Computed values

crystal & space group & method & remark & formation enthalpy [eV atom⁻¹] \\
\hline
Au₉ZnGa₂ & P4/mmm, no. 123 & PBEsol & - & -0.10 \\
Zr₃Ni₂Cu & P4/mmm, no. 123 & PBEsol & - & -0.29 \\
Pt₅Cu₃ & P4/mmm, no. 123 & r²SCAN & - & -0.12 \\
Cu₅NiSn₂ & R3m, no. 160 & HSE06 & doubtful: it includes the strain energy of another functional's geometry & -0.06 \\